Calculated properties

At the r2SCAN+rVV10 level, InTe<sub>2</sub>Se [P2<sub>1</sub>/m, No. 11] (remark: metallic, and in good metals electrons carry most of the heat) shows a B/G of 3.01, a longitudinal wave velocity of 2.88 km s⁻¹, a transverse sound velocity of 1.38 km s⁻¹, an average acoustic velocity of 1.56 km s⁻¹, a Θ<sub>D</sub> of 149 K and a minimum lattice thermal conductivity κ<sub>min</sub> of 0.33 W/m-K. According to r2SCAN+rVV10, Mg<sub>5</sub>Te<sub>4</sub>S [I-4m2, No. 119] has a B/G of 2.99, a longitudinal wave velocity of 4.11 km s⁻¹, a transverse sound velocity of 1.98 km s⁻¹, an average acoustic velocity of 2.22 km s⁻¹, a Θ<sub>D</sub> of 211 K and a minimum lattice thermal conductivity κ<sub>min</sub> of 0.46 W/m-K.